Simulation summary

Q: What does PBEsol+D3 give for the (112̄0) ordered Mg₀.₅Zn₀.₅O surface (space group R3m, rhombohedral) (6.5 Å slab)?
A: The ionization energy is 5.58 eV.

Q: What does HSE06@PBE give for the (010) surface of InI (space group Cmcm) (12.4 Å film)?
A: The ionization energy is 4.99 eV.

Task: estimate the HSE06@PBE result for a 2D sheet of Mo₃S₄Se₂.
Answer: ionization energy 5.78 eV

Q: What does DFT-PBEsol give for a 2D sheet of ZrSn₂Se₅S?
A: The ionization energy is 5.90 eV.

Task: estimate the DFT-PBE result for a (010)-oriented surface of Nb₂O₅ (niobium oxide) (space group Pmmn, orthorhombic) (6.4 Å slab).
Answer: ionization energy 5.79 eV
As measured, Nb2O5 (phase not stated) has an ionisation energy of 7.79 eV.

Task: estimate the HSEsol result for the (100) surface of Ga3PAsSb (space group Imm2) (10.1 Å film).
Answer: ionization energy 5.07 eV

Q: What does PBE+D3(BJ) give for a sheet of In2SeS (space group R3m) (2 layers) (remark: doubtful)?
A: The ionization energy is 5.68 eV.

Q: What does HSE06@PBE give for the (010) ordered GaAs₀.₅P₀.₅ surface (space group Cm, monoclinic) (17.6 Å slab)?
A: The ionization energy is 5.42 eV.